Computed values

formula; case; functional; remark; result
atomic F adsorbed on bare α-quartz SiO2(0001), closed by siloxane bridges; coverage 0.70 per nm²; ωB97M-V//r2SCAN+rVV10; "not checked against measurements; a bond of the surface opens"; "adsorbate binding energy E_b (more negative = stronger binding) -1.92 eV; E_ad referenced to 0.5 F2 -1.10 eV"
MoCl5(ads) on C2H5-precovered Mo(110) with a C2H5 areal density of 3.6 × 10^14 cm⁻²; surface cell area 1.12 nm²; optB88-vdW//rev-vdW-DF2; "the same calculation in rev-vdW-DF2 missed its lab check on clean surfaces; the layer rearranges into a higher form than its reference, and a lower one may exist; it may split as it lands"; adsorption energy ΔE_ads (exothermic negative) -5.87 eV
MeSH adsorbed on a free monolayer of MoS2; coverage 0.72 per nm², intact; rev-vdW-DF2//r2SCAN+rVV10; not checked against measurements; adsorbate binding energy E_b (more negative = stronger binding) -0.28 eV
Ti(OiPr)4 adsorbed on bare α-Al2O3(0001); adsorbed as the whole molecule, 0.73 per square nanometre; HSE06-D3//r2SCAN+rVV10; not checked against measurements; adsorbate binding energy E_b (more negative = stronger binding) -5.44 eV
TiCl4 adsorbed on hydroxylated monoclinic ZrO2(-111), with 2.3 terminal OH, 2.3 bridging OH and 2.3 H2O per nm²; adsorbed as the whole molecule, 0.75 per square nanometre; r2SCAN+rVV10; "not checked against measurements; partly dissociated, with a bond stretched by over 18%; a bond of the surface opens"; adsorbate binding energy E_b (more negative = stronger binding) -2.41 eV
C2H6 adsorbed on Si(110)-(1×1)-H with monolayer H termination of the top Si atoms; adsorbed as the whole molecule, 0.80 per square nanometre; ωB97M-V//r2SCAN+rVV10; not checked against measurements; adsorbate binding energy E_b (more negative = stronger binding) -0.21 eV
acetic acid adsorbed on AlN(0001), with NH2 on three in four of the top Al atoms and NH3 on the rest; coverage 1.00 per nm², intact; ωB97M-V//r2SCAN+rVV10; "not checked against measurements; the slab has an unscreened polarization field; at best metastable, as a reacted form is lower in r2SCAN+rVV10"; adsorbate binding energy E_b (more negative = stronger binding) -0.57 eV
Si2H6 adsorbed on Si-terminated NbSi2(10-12) precovered with 5.2 I per nm²; 1.53 nm² cell; RPBE//rev-vdW-DF2; "the same calculation in rev-vdW-DF2 missed its lab check on clean surfaces; the surface itself rearranges; an adsorbed state may be short-lived"; adsorption energy ΔE_ads (exothermic negative) 0.44 eV